DFT results

Crystal; Space group; System; measured; Method; Remark; Workfunction [eV]
monoclinic LaYC2I2; #8; nanosheet, 1L; -; WC; doubtful; 4.58
Ni3Sn4; C2/m; (001) surface, 5.0 Å film; -; DFT-PBEsol; -; 4.42
hexagonal NbSSe; #186; nanosheet, 3 layers thick; -; SCAN; doubtful; 6.01
WMoSi4; -; film, in (010) orientation,, t_film ≈ 8 Å, surface ∥ parent {001}_tet, Al replacing the outermost Si; -; DFT-PBE; -; 3.27
B2 WMo; Pm-3m; (110) surface, 17.9 Å film; -; DFT (LDA); -; 4.96
(10-10) hcp Mg surface; #194; 11.0 Å thick film; Mg (P63/mmc): work function = 3.7 eV (photoelectric); PBE+D3(BJ); -; 3.70
(100) orthorhombic NbTi surface; #65; 6.4 Å thick film; -; DFT (LDA); -; 3.14
(110) cubic Ni2CuZn surface; #225; 8.0 Å thick film; -; DFT (LDA); -; 5.08
MnCo2; P-3m1; (0001) surface, 11.8 Å film; -; DFT (LDA); doubtful; 5.22
Y2Ni2Ge; -; film, in (100) orientation,, thickness: approx. 8 Å, indexing: ordered cell, substitution: Co for outermost Ni; -; DFT (LDA); -; 3.78
(0001) hexagonal Fe3Ge surface; #194; 8.1 Å thick film; -; DFT (LDA); -; 5.12
(001) orthorhombic Pt2Ge3 surface; #62; 9.3 Å thick film; -; DFT-PBE; -; 4.61
TaMoTe2Se2; -; nanosheet; -; DFT-PBEsol; -; 5.01
TaMoCN; P3m1; (11-20) surface, 7.3 Å film; -; r²SCAN+SOC; -; 3.82
(001) tetragonal HfCuGe surface; #139; 6.7 Å thick film; -; revPBE; -; 3.19
(001) monoclinic TiGeSi surface; #15; 10.8 Å thick film; -; DFT-PBEsol; -; 3.96
(100) tetragonal TiVO4 surface; #119; 7.5 Å thick film; -; DFT-PBEsol; -; 4.66
Co2Pd; -; film, in (001) orientation,, parent-cubic {110} orientation, thickness of about 12 Å, with replacement of the outermost cobalt by manganese; -; DFT-PBEsol; -; 3.69
(111) Ag surface; -; 12.0 Å thick film; work function = 4.6 eV (single crystal, (111) face, UPS secondary electron cutoff); PBE+D3(BJ); -; 4.44
(100) tetragonal rutile VO2 surface; -; 4.6 Å thick film; VO2 (P21/c): work function = 4.81 eV; DFT-PBE; -; 5.48
(100) orthorhombic TiNiGe2 surface; #31; 9.8 Å thick film; -; DFT (LDA); -; 4.35
(001) orthorhombic WCr2Si6 surface; #21; 12.8 Å thick film; -; DFT-PBEsol; doubtful; 4.36
(110) tetragonal Fe3MnPtNi surface; #99; 3.6 Å thick film; -; DFT (LDA); -; 4.65
rock-salt TiN; Fm-3m; (001) surface, 8.4 Å film; TiN (Fm-3m): work function = 3.74 eV; DFT-PBE; -; 2.76